[B3LYP-D4/C-PCM with no outer waters] [Bi(C6H6O7)(H2O)5]⁺ dissolved in water, distorted dodecahedral, singlet, ligand bound by 1 alcohol OH and 2 carboxyl O, protonated at carboxyl O and coordinated alcohol O; ligand, in any protonation state: citrate: shortest Bi–O(carboxyl) bond length = 2.296 Å, Bi–O(ligand carboxyl) bond length (max.) = 2.301 Å, d(Bi–OH, ligand alcohol) = 2.489 Å, shortest bismuth–water bond length = 2.522 Å, longest Bi–water bond distance = 2.680 Å